First-principles data

Within rev-vdW-DF2//r2SCAN+rVV10, trisilylamine adsorbed on Si(100)-(2×1), with one H on each dimer atom (coverage 0.85 per nm², intact) (remark: not checked against measurements) is found to have an adsorption energy (negative if bound) of -0.44 eV.